Computed values

- one additional S atom incorporated in an amorphous MoN matrix, averaged over supercells, half-occupancy condition for the most stable site with an ideal triplet S2 gas: RPBE on rescaled r2SCAN geometries (remark: not checked against measurements; a most stable site has a host atom moved to another place, and a lower one may have been missed; a cell of the glass isn't fully settled; a learned potential made the glass) log₁₀ P (gas pressure P in bar) at 25 °C -12.8, log₁₀ P (gas pressure P in bar) at 100 °C -8.3, log₁₀ P (gas pressure P in bar) at 400 °C -0.3
- an extra S atom in amorphous Ti35Al15N50, mean over cells, most stable site half filled in equilibrium with ideal triplet S2 gas: PBEsol on rescaled r2SCAN geometries (remark: not checked against measurements; a site's energy may be too low, if the glass itself settled; a most stable site has a host atom moved to another place, and a lower one may have been missed; the glass itself settled at a site, which makes this unsure; a learned potential made the glass) log₁₀ P (gas pressure P in bar) at 25 °C -87.6, log₁₀ P (gas pressure P in bar) at 100 °C -68.0, log₁₀ P (gas pressure P in bar) at 400 °C -33.4